DFT results

TiRuRhIn (F-43m), neutral Ti-on-In antisite, 32-atom cell, from the pure elements by PBEsol => ΔE_f -0.90 eV
La2Sn2O7 (Fd-3m), K substituting for La, 1 in 8 by PBEsol (remark: doubtful: the moment doesn't fit the electron count, so bands are partly filled on this k-mesh) => total magnetic moment per cell 1.738 μB, largest local spin magnetic moment μ_spin 0.170 μB
Ca2CrTaO6 (C2/m), Pb-for-Cr substitution (PbCr), substitution level 1/4 by vdW-DF-C09 (remark: not the ground state; doubtful: the moment doesn't fit the electron count, so bands are partly filled on this k-mesh) => calculated widest band gap in the vicinity of the Fermi level 0.208 eV, calculated HOMO-LUMO gap 0.000 eV
(010)-oriented LaYIrGa surface (Amm2), 8.3 Å thick by HISS => DOS within ~0.2 eV of E_F 0.627 states/eV per atom
Pt6Ni5Al (C2/m) by PBEsol+DMFT => maximum PM-phase persistent d-shell moment 0.388 μB, max. d-shell μ_inst 1.064 μB, mass enhancement m*/m 1.705
Ga4P2NSb (Cm) by r2SCAN => mean atomic volume 19.9 Å3/atom
La6ZnIn (I4/mmm), (100) surface, 7.9 Å film by HSE06 (remark: doubtful: it includes the strain energy of another functional's geometry) => surface energy per unit area 0.68 J/m²
La4Ru4AlGa (C2) by HSE06 => mean atomic volume 22.0 Å3/atom